Ba2CaLaTe4 (P2/m) | r2SCAN+rVV10 | formation energy: -1.97 eV per atom